Computed values

TiNbGeSi3 (C2) was studied in PET-OMAD-S (machine-learned potential) (remark: without LO-TO splitting), where its top zone-centre optical mode equals 390 1/cm.

Within PBE, a (110)-oriented fcc Co surface (10.0 Å film) is found to have an E_surf of 2.4 J/m^2. In experiments on Co (Fm-3m), the mean surface energy is 1.95 J/m² (solid at melting point).

A neutral Co-on-Hf antisite defect in HfCoNiSi2 (No. 12) (30-atom cell, from the pure elements) was studied in PBEsol, where its formation enthalpy equals 3.6 eV.

A neutral In interstitial in InGaAl4As6 (No. 3) (24-atom cell, from the pure elements) was studied in r²SCAN (remark: doubtful), where its formation enthalpy equals 3.6 eV.

Within rev-vdW-DF2, a sheet of Ge2MnTe4 (R3m) (2 layers) is found to have a mean nearest-neighbour distance of 2.753 angstrom, a vertical distance between the top and bottom atoms of 24.02 angstrom and a mean layer spacing of 13.45 angstrom.

Within PBEsol, a neutral missing Al atom (site 1 of 3) in Al5B2P7 (No. 8) (28-atom cell, from the pure elements) (remark: doubtful: it relaxed to a cell whose proportions differ from the given one's by over 8%) is found to have a formation enthalpy of 3.2 eV.

Within LDA, the (001) surface of rock-salt SrS (Fm-3m) (17.7 Å film) is found to have a mean nearest-neighbour distance of 2.935 angstrom, a height difference between the highest and lowest nuclei in the film of 14.78 angstrom and a smallest interatomic separation of 2.904 angstrom.

Within PBEsol, a (11-20)-oriented ordered In0.4Al0.6As0.8Sb0.2 surface (No. 160) (4.2 Å film) is found to have an E_surf of 0.5 J/m^2.